{"formula": "Rb2OsF2Cl4", "sg": "C2/m", "xc": "r²SCAN", "lattice constant a [Å]": 11.23, "lattice constant b [Å]": 7.036, "lattice constant c [Å]": 5.654}
{"formula": "Sn2GeSi", "sg": "P63mc", "case": "neutral V_Sn defect (next to 1 Ge and 3 Sn), 32-atom supercell, referenced to the pure elements", "xc": "GGA-PBEsol", "defect formation energy [eV]": 0.40}
{"formula": "Cu2Ga2SeTe3", "sg": "C2", "xc": "r²SCAN", "lattice constant a [Å]": 13.15, "lattice constant b [Å]": 5.934, "lattice constant c [Å]": 5.924}
{"formula": "PtCu2", "sg": "P-3m1", "case": "(10-10) surface, 4.6 Å film", "xc": "r²SCAN", "work function [eV]": 5.16}
{"formula": "Sc2Pd2Ge3", "sg": "P21/m", "xc": "r²SCAN", "density of states within about 0.4 eV of the Fermi level [states/eV per atom]": 0.438}
{"formula": "MoRh2Zn(110) surface", "sg": "P4/mmm", "case": "3.9 Å thick", "xc": "HSEsol", "density of states within about 0.2 eV of the Fermi level [states/eV per atom]": 0.660}
{"formula": "In2PAs(100) surface", "sg": "Pca21", "case": "10.9 Å thick", "xc": "HSE", "electron affinity [eV]": 4.22}
{"formula": "MgPb3S2Se2", "sg": "R3m", "xc": "PET-MAD-S 1.6 (machine-learned potential)", "bulk modulus [GPa]": 56}